First-principles data

compound, symmetry, system, theory, remark, result
gas-phase dissociative electron attachment e⁻ + O2 → O⁻ + O, -, parent molecule: oxygen, ωB97M-V//ωB97X-D3(BJ), not checked against measurements, thermochemical threshold energy at 0 K 3.74 eV
intermediate in the aqueous cleavage of the Si-O bond of Si(OH)3-OH by F⁻ with NH4⁺, -, "3 further explicit waters, etchant at 1 mol/L, its parts already together, associative path; at this point: adduct", B3LYP-D4/C-PCM, -, Si-O distance (bond to the leaving group) 1.742 Å; Si-F distance (new bond) 1.764 Å; angle between the new bond and the bond to the leaving group 178 degrees
Ru, P63/mmc, "Sn impurity on the (0001) surface, non-reconstructed (01-19) stepped surface, terraces of average width 10.5 Å bounded alternately by A and B steps, for the densely packed B step with triangular microfacets, Sn line density 1/(8.1 Å) along the step", GGA-PBEsol, not checked against measurements, "binding energy to the step (from its best terrace site to its best step site, positive if it gathers at steps) 0.37 eV; change in the step energy per length (on moving the Sn from the terrace to the step) -46 meV/Å; log10 of the ratio of its best step site's occupancy to its best terrace site's (dilute Boltzmann estimate at 25 °C) 6.3; log10 of the ratio of its best step site's occupancy to its best terrace site's (dilute Boltzmann estimate at 200 °C) 4.0; log10 of the ratio of its best step site's occupancy to its best terrace site's (dilute Boltzmann estimate at 400 °C) 2.8"
ZrN, Fm-3m, "random distribution of Al on the Zr sublattice, 5.8 defects per 100 lattice sites, i.e. 12% of the Zr sublattice", GGA-PBEsol, -, "root-mean-square displacement of the atoms from their lattice sites 0.08 Å; largest principal strain against the perfect crystal at equal volume (in any cell, uncertain by up to 2 points) 0.3 %"